Q: What does rev-vdW-DF2 give for the transition state for diffusion of F into the Al/Sc-terminated Al3Sc(111) surface (1.1 F atoms/nm², between its most stable site on the surface and that up to 2.15 Å deep)?
A: The lower frequency of the two F modes orthogonal to the reaction coordinate in a rigid host is 246 1/cm and the frequency ν of the stiffer of the two F vibrations perpendicular to the diffusion path, host held fixed is 252 1/cm.